At the r²SCAN level, the Σ11 (110)/(-7 -7 12)[1-10] asymmetric tilt grain boundary in bcc Mo shows a largest interstitial void radius, measured to the nearest nucleus of 2.14 Å.
At the r²SCAN level, the Σ21 (111) twist grain boundary in fcc Rh shows a largest interstitial void radius, measured to the nearest nucleus of 1.90 Å.